Computed values

At the PBEsol, with HSE06's band energies level, CuMg2AlSe4 (I-42m) shows a share of electron resistivity from LA and TA phonon scattering (nearest 5%) of 5 %, an electron transport relaxation time τ_e of 59 fs, a mobility of electrons along the most favourable axis, calculated with full matrix elements of 550 cm²/(V s), an abs(S) at n_e = 10¹⁸ cm⁻³ (same model) of 240 μV/K, an n-type density-of-states effective mass from HSE06 bands of 0.19 m_0 and a basal-plane electron mobility (tetragonal, trigonal or hexagonal crystal) of 520 cm²/(V s).
According to PBEsol, with HSE06's band energies, 2H-CSi has a share of electron resistivity from LA and TA phonon scattering (nearest 5%) of 20 %, an electron transport relaxation time τ_e of 340 fs, a mobility of electrons along the most favourable axis, calculated with full matrix elements of 2300 cm²/(V s), an abs(S) at n_e = 10¹⁸ cm⁻³ (same model) of 370 μV/K, an n-type density-of-states effective mass from HSE06 bands of 0.56 m_0 and a basal-plane electron mobility (tetragonal, trigonal or hexagonal crystal) of 1400 cm²/(V s).
According to PBEsol, with HSE06's band energies, AgZn2GaSe4 (I-4) (carriers: electrons) has a share of electron resistivity from LA and TA phonon scattering (nearest 5%) of 0.00 % and an n-type density-of-states effective mass from HSE06 bands of 0.13 m_0.
At the PBEsol, with HSE06's band energies level, BiO3Tb (R-3) (carriers: electrons) shows a share of electron resistivity from LA and TA phonon scattering (nearest 5%) of 5 % and an n-type density-of-states effective mass from HSE06 bands of 0.79 m_0.